{"formula": "(Be, Hf)-codoped w-AlN with Be on 25% and Hf on 25% of cation sites", "case": "cell and ions relaxed to zero stress, single Al24Be12Hf12N48 SQS cell", "xc": "r2SCAN+rVV10", "average effective coordination number of Al": 3.9, "mean bond distance of Al to its bonded neighbours [angstrom]": 1.894, "average effective coordination number of Be": 3.3, "mean bond distance of Be to its bonded neighbours [angstrom]": 1.757, "average effective coordination number of Hf": 4.2, "mean bond distance of Hf to its bonded neighbours [angstrom]": 2.064}
{"formula": "SrNiSn3", "sg": "I4mm, no. 107", "case": "r2SCAN-relaxed structure", "xc": "HSE06 + Boltzmann transport with a constant mean free path", "remark": "the same calculation in r2SCAN missed its lab check", "single-band carrier concentration at 295 K from the absolute value of the mean R_H [×10²² cm⁻³]": 9.09, "295 K Hall mobility per nm of MFP [cm2/V·s]": 0.350}
{"formula": "amorphous In-Ga-Zn-O (In:Ga:Zn = 4:2:3)", "case": "Zn atom (bonded to 4 O at 1.92 to 2.06 Å), melt-quench model no. 3, without defects", "xc": "LAK on r2SCAN geometries", "remark": "such values missed their lab check; a learned potential made the glass", "⁶⁷Zn C_Q [MHz]": 19.6}
{"formula": "Ag at the Σ17 (530)[001] symmetric tilt grain boundary in bcc Mo", "case": "substituting for Mo 1.9 Å from the boundary plane, one solute atom per 0.87 nm²", "xc": "r²SCAN", "remark": "this method missed its lab check", "segregation energy ΔE_seg from a bulk Mo substitutional site (negative if bound) [eV]": -0.89}
{"formula": "bare Co(0001)", "case": "MoOCl4 adsorbed, 0.84 nm² cell", "xc": "optB88-vdW//r2SCAN+rVV10", "remark": "not checked against measurements; the adsorbed molecule has a nearly broken bond", "energy change on adsorption of the intact molecule (negative if bound) [eV]": -3.43}
{"formula": "surface reaction CH2NH_ads → CHNH_ads + H_ads on NiSi(010) terminated by both Ni and Si atoms (axis convention b < a < c)", "xc": "rev-vdW-DF2", "C–H distance in the transition state, breaking bond [angstrom]": 1.75, "ν‡ (magnitude of the imaginary frequency, fixed slab) [1/cm]": 850, "Bader charge on the adsorbate in the transition state (net) [e]": -1.37, "ZPE difference between transition state and initial state [eV]": -0.17}
{"formula": "a 6-atom In cluster on bare tetragonal W2N(001), of the β-Mo2N type", "case": "unreacted with the surface", "xc": "GGA-PBEsol", "remark": "the same calculation in r2SCAN+rVV10 missed its lab check; a larger cell may hold a lower, longer shape; the surface is metastable, as it has a lower form", "energy of the heaped or upright form less the flat-lying form [eV]": 0.37}
{"formula": "dissociative ionization of gaseous NbF5(OH2) by electron impact to give NbF5 + H2O⁺ + 2 e⁻", "xc": "r2SCAN-D4//ωB97X-D3(BJ)", "remark": "not checked against measurements", "thermochemical onset at 0 K [eV]": 13.14}
{"formula": "(10-10) surface of fluorinated wurtzite-type ZnO, 11.9 F atoms/nm²", "case": "ligand transfer F* + GaCl3 → Cl* + GaFCl2, which hands Cl to a top Zn atom (originally bonded to 4 F and 1 O), lateral cell area of 1.34 nm²", "xc": "transition-state theory on RPBE//r2SCAN+rVV10", "remark": "r2SCAN+rVV10 missed its lab check on barriers; a higher saddle may lie on the way; a lower path may exist; a surface atom is also pulled from its site; the barrier may be largely the molecule's release from another site; the products lie above the transition state; the surface is metastable, as it has a lower form", "log10 of the gas-surface reaction rate per open site in s⁻¹ at 1 Torr and 150 °C, gas phase as the initial state": -7.7, "log10 of the gas-surface reaction rate per open site in s⁻¹ at 1 Torr and 250 °C, gas phase as the initial state": -6.0, "log10 of the gas-surface reaction rate per open site in s⁻¹ at 1 Torr and 350 °C, gas phase as the initial state": -4.8}
{"formula": "bare Cu(100)", "case": "ordered monolayer of the carboxylic acid C13H26O2 (R-COOH → RCOO* + ½ H2, R = dodecyl), 5.26 molecules per nm², 2 per cell", "xc": "optB88-vdW on rev-vdW-DF2 geometries", "remark": "this kind of calculation missed its lab check; such changes were mostly too negative; noisy by about 0.05 eV", "work function change upon coating [eV]": -0.73}
{"formula": "a-SiO2 surface, OH coverage 4.1 nm⁻²", "case": "reaction O-H* + SiMe3(NMe2) → O-SiMe3* + HNMe2 (first ligand exchange), 1.45 nm² slab cell", "xc": "r2SCAN+rVV10", "remark": "one patch of a glass that a learned potential made; the saddle covers only a later part of the step", "transition-state interatomic distance of the H–N bond made in the reaction [angstrom]": 1.02, "transition-state interatomic distance of the Si–O bond made in the reaction [angstrom]": 1.93, "TS bond length of the O–H bond that is cleaved [angstrom]": 2.16, "TS bond length of the Si–N bond that is cleaved [angstrom]": 2.10, "minimum possible magnitude of the imaginary frequency at the saddle point [1/cm]": 81}
{"formula": "InGaZnO4 (indium gallium zinc oxide)", "sg": "P2/m, no. 10", "case": "substitutional Hg impurity at the Ga site (Hg_{Ga}), Ga and Zn ordered in rows, charge 0, spin 1/2, about Cs symmetry, nucleus: O with 2 Zn at 1.94 Å, 1 Ga at 2.02 Å and 1 Hg at 2.20 Å, 2.72 Å from the atom with the most spin", "xc": "HSE06", "¹⁷O hyperfine coupling (A_xx + A_yy + A_zz)/3 [MHz]": -19.2, "¹⁷O axial hyperfine parameter b with A∥ = a + 2b [MHz]": -22.7, "¹⁷O C_Q [MHz]": -2.98, "quadrupole asymmetry parameter": 0.00, "Voronoi atomic spin population ρ [electrons]": 0.130, "s contribution to the site's PAW-sphere spin magnetisation [electrons]": 0.003}
{"formula": "the aqueous cleavage of the Sn-O bond of Sn(OH)3-OSn(OH)3 (a cluster model of SnO2) by OH⁻", "case": "2 further explicit waters, etchant at 1 mol/L, hydrolysis", "xc": "PBE0-D3(BJ)/SMD//B3LYP-D4", "remark": "this method missed its lab check; the change with temperature is unreliable; the metal has fewer neighbors than in many solids, so may react far more easily than its film; the metal may hold too few waters; ωB97M-V's barriers on metals are below measured ones; forms with a further bridge, which can be much lower, were left out", "log10(k_Eyring/s⁻¹) per bond at 80 °C with 1 mol/L etchant": 6.3}
{"formula": "splitting of the silicon–nitrogen bond of Si(OH)2-NH in the Si(OH)2NH(SiH2NH)2 ring, a molecular model of silicon nitride, on reaction with H3PO4 in water", "case": "3 extra explicit H2O, [etchant] = 1 M, associative pathway", "xc": "ωB97M-V/SMD//B3LYP-D4", "remark": "this method missed its lab check", "electronic energy change from the separated reactants to transition state 3 (Si-N bond dissociation) [kJ mol⁻¹]": -61.6, "relative electronic energy of the product complex (separated reactants set to zero) [kJ mol⁻¹]": -128.7}
{"formula": "P-4m2 Si3Ge doped with 1.5×10²¹ cm⁻³ Bi (4.17% of the Si sites)", "case": "ordered alloy, periodic array of neutral dopants, site beside 2 Si and 2 Ge, at the undoped r2SCAN lattice, site symmetry mm2, no spin-orbit coupling", "xc": "r²SCAN", "remark": "not checked against measurements; another form is close in energy, and other methods may prefer it", "dopant-induced VB edge shift (host-core reference) [eV]": -0.052, "Bloch spectral weight of the VB edge [%]": 95, "bismuth character of the valence band edge [%]": 6.2, "CBM energy of the doped crystal relative to the pristine CBM, after alignment at the host cores [eV]": -0.060, "retained spectral weight at the conduction band minimum (CBM) [%]": 93, "CBM weight on Bi [%]": 2.4}
{"formula": "gas-phase dissociation imidazole → C3H3N2 (SMILES C1=CN=C[N]1) + H", "xc": "ωB97M-V//ωB97X-D3(BJ)", "remark": "not checked against measurements", "D_0 [eV]": 4.07}